Computed values

| Compound | Space group | Method | Result |
|---|---|---|---|
| Ba3Ge2Si2Te | I-42m | an optimally tuned hybrid (PBE-based) | optimally tuned short-range exact-exchange fraction 28.6 %; ⟨r²⟩ − ⟨r⟩² of the Wannier function used for tuning 6.04 Å² |
| HfGdKO4 | Cmcm | r²SCAN | maximum atomic magnetic moment μ_max 6.83 Bohr magnetons; magnetic polarization J 0.00 T; lowest energy among non-FM spin configurations, referenced to FM -3 meV per magnetic atom |
| Sn4Au4Hf3 | I-42m | r²SCAN | rigidity modulus 44 GPa; E-modulus 115 GPa |
| TaTiN2 | R-3m | revTPSS | computed band-gap energy 0.00 eV |
| FeIrAl2 | Fm-3m | r²SCAN | bulk modulus K 186 GPa |
| Zn5I2O12 | Pn-3 | r²SCAN | calculated density 6.05 g/cm^3; ΔE vs. competing phases 41 meV atom⁻¹; cohesive energy 3.28 eV per atom |
| YLaTeO6 | P321 | r²SCAN | calculated density 5.71 g/cm^3; ΔE vs. competing phases -3 meV atom⁻¹; cohesive energy 5.81 eV per atom |
| Pb2Pt2Te | P63mc | r²SCAN | average volume per atom 24.3 Å3/atom |